DFT results

single Mn atom adsorbed on a suspended 2H-WS2 monolayer
functional: hybrid DFT (HSE06)
remark: such sites, shapes and spins missed their lab check
Δz of Mn above the outermost atomic plane (q = +1): 1.89 angstrom
QB(Mn) at q = +1: 0.85 e
N_↑ − N_↓ (q = 0): 5 μB
shortest Mn–S bond length, charge state 0: 3.09 angstrom
Δz of Mn above the outermost atomic plane (q = 0): 2.51 angstrom
QB(Mn) at q = 0: 0.34 e